Computed values

Nb2O5 (Fmm2) / r2SCAN / magnetization M 0.0 μB per atom
AlB$_{2}$P$_{3}$O$_{12}$ (C2) / r2SCAN / magnetization M 0.0 μB per atom
ZrBr (zirconium bromide) (R$\bar{3}$m) / vdW-DF3-opt2 / magnetization M 0.0 μB per atom
TiTaS$_{2}$ (titanium tantalum sulfide) (P$\bar{6}$m2) / r2SCAN / magnetization M 0.0 μB per atom
Rb2Hf2SnO7 (P-1) / r2SCAN / magnetization M 0.0 μB per atom
CsLaMo$_{2}$O$_{8}$ (cesium lanthanum molybdenum oxide) (P4/nnc) / r2SCAN / magnetization M 0.0 μB per atom
Li-Pt-Al compound Li$_{2}$Pt$_{3}$Al$_{6}$ (P$\bar{3}$m1) / r2SCAN / magnetization M 0.0 μB per atom
K2O (P42/mnm) / r2SCAN / magnetization M 0.0 μB per atom
ZnBr2 (P41212) / r2SCAN / magnetization M 0.0 μB per atom
SnOF$_{2}$ (Imma) / rev-vdW-DF2 / magnetization M 0.0 μB per atom
La3Ga5SnO14 (P321) / r2SCAN / magnetization M 0.0 μB per atom
ordered Rb$_{0.75}$Na$_{0.25}$F (R$\bar{3}$m) / r2SCAN / magnetization M 0.0 μB per atom
pilsenite (Bi4Te3) (R-3m) / rev-vdW-DF2 / magnetization M 0.0 μB per atom
K$_{4}$H$_{3}$Cl (Pm$\bar{3}$m) / HSE06+D3 / magnetization M 0.0 μB per atom
CsV3O6(SeO3)(TeO3) (P63) / r2SCAN / magnetization M 0.0 μB per atom
Cs2CdZrSe4 (Fddd) / r2SCAN / magnetization M 0.0 μB per atom
AgTmGe$_{2}$S$_{4}$ (Cm) / r²SCAN+rVV10 (remark: 4f moments left out) / magnetization M 0.0 μB per atom
AgICl4 (I4/mcm) / r²SCAN+D4 / magnetization M 0.0 μB per atom
glaserite-type K3TmV2O8 / r2SCAN (remark: 4f moments left out) / magnetization M 0.0 μB per atom
Rb-Pt compound RbPt$_{2}$ (Fd$\bar{3}$m) / r2SCAN / magnetization M 0.0 μB per atom
YTe$_{7}$ (yttrium telluride) (Pm$\bar{3}$m) / r2SCAN / magnetization M 0.0 μB per atom
Zr$_{3}$Ta$_{2}$C$_{5}$ (zirconium tantalum carbide) (R$\bar{3}$m) / r2SCAN / magnetization M 0.0 μB per atom
NaTaO$_{3}$ (sodium tantalum oxide) (R3c) / PBEsol / magnetization M 0.0 μB per atom
Ni3N (R-3c) / r2SCAN / magnetization M 0.0 μB per atom